1. delta3-molybdenum mononitride: rev-vdW-DF2 electronic DOS in a window of about ±0.4 eV centered on the Fermi energy 0.388 states/eV per atom
2. Ga2Ag7Au2 [C2/m], (1 1 0) slab, thickness t = 13.9 Å: HISS theoretical E_gap 0.00 eV
3. InSc2S [R3m], (11-20) slab, thickness t = 8.8 Å: PBEsol surface energy γ 1.21 J m-2
4. Fe4MoHf [F-43m], point defect Ti_Hf, sublattice concentration 1/4: TM electronic DOS in a window of about ±0.4 eV centered on the Fermi energy 1.263 states/eV per atom, spin polarization near EF 11.01 %, net spin magnetisation per cell 29.24 μ_B, maximum site-projected spin moment 1.959 μ_B
5. La3SeO3 [R-3], point defect V_Se×, 28-atom host supercell: MS-PBEl net spin magnetisation per cell 0.001 μ_B, maximum site-projected spin moment 0.001 μ_B
6. GaIn2P2Sb [Imm2]: r²SCAN E_f -0.33 eV atom⁻¹
7. Sn2PbTe3 [Immm], (0 1 0) slab, thickness t = 12.7 Å: PBEsol electron affinity (EA) 3.66 eV
8. PbGaMg4 [P4/mmm]: PET-OMat-S (machine-learned potential) C44 21.44 GPa, isotropic Poisson ratio (VRH) 0.284, isotropic aggregate VP 3.989 km/s, vt (polycrystal) 2.191 km/s, elastic-constant Debye temperature TD 248.1 K
9. Ga4In2Te5Se, point defect Ga_In× (next to 1 Ga, 2 Se and 1 Te) in a sheet, 36-atom host supercell: PBEsol (remark: doubtful) E_vac − E_VBM 5.10 eV
10. Ir2Pt, (010) film, about 12 Å thick: PBEsol theoretical E_gap 0.00 eV
11. wolframite-type nickel molybdate [P2/c], point defect Bi_Mo, sublattice concentration 1/8: r²SCAN (remark: not the ground state) energy of substitution 6.27 eV
12. La3Cu [Pnma], Co substituting for Cu, 25% Co: HISS electronic DOS in a window of about ±0.4 eV centered on the Fermi energy 0.936 states/eV per atom
13. CuPd5As [P4/mmm]: HSE06 electronic DOS in a window of about ±0.4 eV centered on the Fermi energy 0.354 states/eV per atom
14. CoRu3WSi5 [P4mm]: PET-OMat-S (machine-learned potential) (remark: without LO-TO splitting) top zone-centre optical mode 448 cm-1
15. Zn4CdS2Te3 [R3m], (11-20) slab, thickness t = 4.2 Å: HSE06 theoretical minimum direct band gap 3.296 eV
16. GaInN2 [Cc], point defect V_In× (site 1 of 2), 32-atom simulation cell, with respect to the elemental phases: r²SCAN+D3(BJ) defect formation enthalpy ΔHf 6.23 eV
17. WNbTa2S8 [Pmm2]: rVV10 electronic DOS in a window of about ±0.4 eV centered on the Fermi energy 0.570 states/eV per atom
18. ScNiP [Pnma], (010) surface, 3.7 Å film: AM05 electronic DOS in a window of about ±0.2 eV centered on the Fermi energy 0.610 states/eV per atom
19. ferroelectric lithium niobate [R3c], point defect Pd_Li, sublattice concentration 1/14: PBEsol theoretical E_gap (HOMO-LUMO) 0.000 eV
20. BaO6Br2 [C2/c], point defect V_O× (site 2 of 3), 36-atom host supercell: DD-RSH-CAM theoretical largest eigenvalue gap in the neighborhood of the Fermi level 6.777 eV, theoretical E_gap (HOMO-LUMO) 6.777 eV
21. CsCl-type RuV, point defect Li_V, sublattice concentration 1/16: PBEsol energy of substitution -0.75 eV
22. PtTa2S4Se2 [C2/m]: LDA theoretical E_gap 0.00 eV
23. Ti4CrCN4 [R-3m], neutral N vacancy (next to 3 Cr and 3 Ti), 40-atom cell, from the pure elements: r²SCAN defect formation enthalpy ΔHf 2.61 eV
24. Zn8Cu4Ag [C2/m], point defect In_Zn (12-fold site), sublattice concentration 1/16: PBEsol electronic DOS in a window of about ±0.4 eV centered on the Fermi energy 0.180 states/eV per atom